formula  symmetry  system  functional  DOS within ~0.4 eV of EF [states/eV per atom]
Sn₃Si₃C₂Ge₄  Pmm2, orthorhombic  +2% biaxial strain in the (100) plane  GGA-PBE  0.180